## silver manganese titanium sulfide (AgMnTiS4) (Imma), (001) biaxial strain, ε = +3%
MACE-MPA-0 (machine-learned potential) results
volume: 20.0 Å³/atom